Computed values

Calculations on the dissociation step *CHC(C)O → *CCO + *CH on the (211) facet of Rh with optB88-vdW//rev-vdW-DF2 (remark: not checked against measurements) yield an energy change of the surface reaction, each species adsorbed on its own of -0.31 eV.
Calculations on the dissociation of SiBr2Cl* into SiBr2* and Cl* on the Si-terminated TiSi(210) surface (lattice parameters b < c < a) with RPBE//rev-vdW-DF2 (remark: not checked against measurements) yield an energy change of the surface reaction, each species adsorbed on its own of -0.09 eV.
Calculations on the dissociation step *Mo(C2H4)Cl3 → *MoCl3 + *C2H4 on the (110) facet of Mo with r²SCAN+rVV10//rev-vdW-DF2 (remark: this method puts whole depositions too far uphill) yield an energy change of the surface reaction, each species adsorbed on its own of 0.49 eV.
With r²SCAN+rVV10//rev-vdW-DF2, we obtain for Cl–H bond scission of HCl* to Cl* + H* over the Si termination of TaSi2(10-12) (remark: not checked against measurements) an energy change of the surface reaction, each species adsorbed on its own of -1.68 eV.